Simulation summary

With one-shot HSE06 on r2SCAN+rVV10 orbitals and geometries, we obtain for a slab model of the monoclinic Hf₀.₅Zr₀.₅O₂ (001) surface (P21/c, free-standing, 6 cation layers) (Hf/Zr alternating planes, 2×1 cell, bare surfaces, 1 Be_Hf and 1 V_O per 53 Å² cell, dopants in the subsurface cation layer of the face whose vacuum level was lower before doping) (remark: the same calculation in r2SCAN+rVV10 missed its lab check) a segregation energy from the film's middle (negative if favorable) of -0.815 eV per Be.
With LDA on r2SCAN+rVV10 geometries, we obtain for a free-standing (100) slab of polar orthorhombic (Pca21) ZrO₂ with 6 cation layers (polar axis along c, 1×2 supercell, clean surfaces, 1 Be substituting for Zr in the outermost cation layer, 1 O vacancy, both per 51 Å² supercell) (remark: the same calculation in r2SCAN+rVV10 missed its lab check; the doped film is only metastable with the dopants in the middle; includes a rearrangement of a face with the dopants in the middle) a segregation energy from the film's middle (negative if favorable) of -2.030 eV per Be.